Simulation summary

Within rev-vdW-DF2, a sheet of Sc2Se3 (P-3m1) (1 layer) is found to have an electron affinity χ of 5.06 eV.
Within MS0, the (001) face of scandium sulfide (Sc2S3) (Fddd, no. 70) (slab thickness = 21.8 Å) is found to have an electron affinity χ of 3.97 eV.
A freestanding sheet of In2S2Se (R-3m, no. 166) (2-layer-thick film) was studied in HSE06+D3 (remark: doubtful: the cells may differ in a second way, such as a distortion that only some of them made, so their differences needn't come from the stated change), where its electron affinity χ equals 5.15 eV.
Within HSEsol, a freestanding sheet of indium tin telluride (InSnTe) (R-3m, no. 166) (thickness 1 layer) is found to have an electron affinity χ of 4.30 eV.